DFT results

- MnBeTe2 (Cm): LDA (remark: not the ground state) magnetization M 1.25 Bohr magnetons per atom
- MnNi3(0001) surface (P63/mmc, #194), 4.0 Å thick film: r²SCAN+rVV10 magnetization M 1.49 Bohr magnetons per atom
- LiFePb2O6 (R3): HSE06 (remark: doubtful: the run may have ended in a false, metastable or unconverged electronic or spin state) magnetization M 0.10 Bohr magnetons per atom
- ScInCrF6 (C2): HSE06 magnetization M 0.44 Bohr magnetons per atom
- Mn3Fe3Ni4(110) surface (P4/mmm, #123), 3.5 Å thick film: r2SCAN magnetization M 2.39 Bohr magnetons per atom
- PdCrO4(110) surface (I41md, #109), 8.9 Å thick film: optB88-vdW magnetization M 0.15 Bohr magnetons per atom
- KLiMnCl6(11-20) surface (P312, #149), 6.2 Å thick film: HSE06 magnetization M 0.33 Bohr magnetons per atom
- Zr2FePd(110) surface (P4/mmm, #123), 9.0 Å thick film: v2-sregTM magnetization M 0.12 Bohr magnetons per atom
- Fe5Co6Al(001) surface (Immm, #71), 11.9 Å thick film: PBEsol magnetization M 1.88 Bohr magnetons per atom
- Ba2PoMnO6 (Fm-3m, #225): r²SCAN+rVV10 (remark: not the ground state) magnetization M 0.30 Bohr magnetons per atom
- Mn2GeI6 (P-31m, #162), nanosheet, 1 ML: r²SCAN+rVV10 (remark: not the ground state) magnetization M 1.11 Bohr magnetons per atom
- Co5Pd2(001) surface (C2/m, #12), 15.1 Å thick film: HSE06 (remark: doubtful: the cells may be in different spin or electronic states, so their differences needn't come from the stated change) magnetization M 1.53 Bohr magnetons per atom
- UAs2(100) surface (P4/nmm, #129), 7.8 Å thick film: PBEsol+SOC magnetization M 0.26 Bohr magnetons per atom
- HfTa2Nb2, film, in (0001) orientation,, about 10 Å thick, orientation given in the ordered crystal's axes, with vanadium in place of the outermost tantalum: PBEsol magnetization M 0.30 Bohr magnetons per atom
- Fe5Al6 (Immm, #71): PBEsol magnetization M 0.38 Bohr magnetons per atom
- V2Co2PtNi3 (I4mm, #107): r2SCAN magnetization M 0.68 Bohr magnetons per atom
- CoPt2Ni3 (Cm, #8): LDA magnetization M 0.75 Bohr magnetons per atom
- PtPdNi2, film, in (11-20) orientation,, approximately 8 Å thick: r2SCAN magnetization M 0.65 Bohr magnetons per atom
- CoPt2Ni2 (R3m, #160): PBEsol magnetization M 0.73 Bohr magnetons per atom
- FeCo4Ni4(001) surface (I4/mmm, #139), 6.9 Å thick film: HSE06 (remark: doubtful: the run may have ended in a false, metastable or unconverged electronic or spin state) magnetization M 1.60 Bohr magnetons per atom
- Fe4Pd4Ni (I4/mmm, #139): HISS magnetization M 1.68 Bohr magnetons per atom
- Lu5ScIrO12 (P1, #1): mBEEF magnetization M 0.16 Bohr magnetons per atom
- ZrCoC(10-10) surface (P-62m, #189), 15.4 Å thick film: r²SCAN+rVV10 magnetization M 0.36 Bohr magnetons per atom
- MnCoSe2 (P-4m2, #115): MVS magnetization M 1.59 Bohr magnetons per atom
- FeNi5 (Cmmm, #65): HSE06 magnetization M 1.22 Bohr magnetons per atom
- Ni(0001) surface (R-3m, #166), 12.0 Å thick film: r2SCAN magnetization M 0.76 Bohr magnetons per atom
- MoSn2O6 (P42/mnm, #136): HISS magnetization M 0.22 Bohr magnetons per atom
- CoNi5Ga2 (I4/mmm, #139): PBEsol magnetization M 0.33 Bohr magnetons per atom
- PdNi4, film, in (110) orientation,, ~8 Å slab cut parallel to {210} of the cubic parent structure, with Co occupying the outermost Ni sites: HSE06 magnetization M 1.04 Bohr magnetons per atom
- Ag2Cu2TeO6, film, in (010) orientation,, about 9 Å thick, orientation given in the ordered crystal's axes, with cobalt in place of the outermost copper: PBEsol magnetization M 0.36 Bohr magnetons per atom
- Ti3Cu4Al2 (P-3m1), (11-20) surface, 8.5 Å film: LDA magnetization M 0.17 Bohr magnetons per atom
- NaMnSi2O6(001) surface (C2/c, #15), 10.4 Å thick film: r2SCAN magnetization M 0.40 Bohr magnetons per atom